Calculated properties

CrOF in Pmmn, No. 59 by DFT-r2SCAN → largest atomic moment 2.44 μB, magnetisation 0.00 T, lead of parallel spins over the best other order -1 meV per magnetic atom